NiPtF6 [R-3]; PBEsol+SOC (remark: doubtful: it includes the strain energy of another functional's geometry); mixing energy relative to PtF3 and NiF3 in the R-3c structure -148.9 meV atom⁻¹
AuIrS2 [R-3m]; RS-DDH; theoretical electronic band gap 1.68 eV
CaMgSi2Ge [Pm]; hybrid DFT (HSE06); theoretical electronic band gap 0.00 eV
RuRh2Pt [I-4m2], under uniaxial strain of +1% in the [001] direction; hybrid DFT (HSE06); softest optical mode frequency at q = 0 (negative if unstable) 143.1 1/cm
TiIr7 [Fm-3m], -1% biaxial strain in the (001) plane; hybrid DFT (HSE06); softest optical mode frequency at q = 0 (negative if unstable) 107.2 1/cm
BeZn2S3 [Imm2]; DFT (r2SCAN); V/N 17.7 Å3/atom
SrCaMgAsSb [Cmc2_1]; revTPSS (remark: doubtful: it includes the strain energy of another functional's geometry); formation energy per atom -1.07 eV atom⁻¹
SrAg4 [I4/mmm]; SevenNet-l3i5 (machine-learned potential); V/N 23.3 Å3/atom
CsK3Au2BiSb [Pm]; MGGAC; CBM effective mass 0.38 m_e
In5GaP6 [P-4m2]; PET-MAD-S 1.6 (machine-learned potential); V/N 24.8 Å3/atom
CuCN2 [P21/c]; rVV10; formation energy per atom 0.28 eV atom⁻¹
Nb3TiC2Sn2 [P3m1]; DFT-PBEsol; resistivity ρ at 300 K 21.7 μΩ cm
Hf2SSe2Te [P3m1]; r2SCAN+rVV10; electronic DOS in a window of about ±0.2 eV centered on the Fermi energy 0.178 states/eV per atom
CsInI2 [R-3m]; mBEEF; CBM effective mass 0.55 m_e
ZnTaPt2 [Pmm2]; HISS+SOC; electronic DOS in a window of about ±0.2 eV centered on the Fermi energy 0.434 states/eV per atom; average Fermi velocity 5.464 10⁵ m/s
TiZrIn [P6_3/mmc]; hybrid DFT (HSE06); formation energy per atom -0.24 eV atom⁻¹
Hf6N2O [P-31m]; DFT-PBEsol; V/N 15.2 Å3/atom
CoSb2 [I4/mcm]; DFT (r2SCAN) (remark: without LO-TO splitting); highest optical phonon frequency at Γ 160 1/cm
Tl3H2F [Immm], at 1.5 GPa; optB88-vdW; electronic DOS in a window of about ±0.2 eV centered on the Fermi energy 0.075 states/eV per atom
ZrNbAl4 [F-43m], biaxially strained by +0.5% in the (001) plane; PET-OMat-S (machine-learned potential); softest optical mode frequency at q = 0 (negative if unstable) 132.1 1/cm
Ta2FeCoNi4 [Cmmm]; PET-OMat-S (machine-learned potential); polycrystalline transverse sound velocity 2.787 km/s; elastic Debye temperature θD 400.5 K
ZrTiS4 [P-3m1], biaxially strained by -2.25% in the (0001) plane; rev-vdW-DF2; strain energy 11.25 meV atom⁻¹; mean in-plane normal stress in the tension-positive convention -3.981 GPa
Hf2NiGa [P4/mmm]; DFT (r2SCAN); ρλ perpendicular to the c-axis 10.12 10⁻¹⁶ Ω m²
Po3TeSe8 [C2]; PET-MAD-S 1.6+D3(BJ) (machine-learned potential); B0 21 GPa